Calculated properties

MeOH adsorbed on fluorinated β-Ga2O3(010), with 2.9 terminal F and 8.7 bridging F per nm² (associative (non-dissociative) adsorption at 0.73 nm⁻²) was studied in ωB97M-V//r2SCAN+rVV10 (remark: not checked against measurements; the surface is metastable, as it has a lower form), where its adsorption energy, negative when adsorption is favourable equals -1.77 eV. Si on N's site at the intrinsic stacking fault on (111) in GaN (F-43m) (charge -1) was studied in PBEsol on r2SCAN geometries (remark: not checked against measurements), where its dopant segregation energy at the site closest to the fault plane, taken from the side of the polar fault with the lower dopant energy, negative values meaning segregation is favored equals 0.188 eV and its minimum segregation energy over sites near the planar fault, for the side of the polar fault on which the defect has the lower energy, negative if bound to the fault equals 0.054 eV. bilayer WSe2 (bottom)/WSSe (top, S-W-Se going up) with stacking sequence AbA BaB (stacking written from the bottom layer up, anion sites capitalized, lattice mismatch fully accommodated by strain) was studied in rev-vdW-DF2 with spin-orbit coupling (remark: not checked against measurements), where its VB edge position at K relative to E_vac on the upper side equals -4.429 eV, its VBM weight on layer 1 from the bottom equals 99 %, its VBM weight on layer 2 from the bottom equals 1 %, its E_CBM(K) − E_vac (top side) equals -3.738 eV, its proportion of the conduction-band-edge state localised in layer 1 from the bottom equals 0.00 % and its proportion of the conduction-band-edge state localised in layer 2 from the bottom equals 100 %. Within B2GP-PLYP-D3(BJ)//ωB97X-D3(BJ), gaseous OsI4 (name: osmium tetraiodide) (remark: not checked against measurements) is found to have a vertical ionization potential of 7.67 eV and an EA (adiabatic) of 2.83 eV.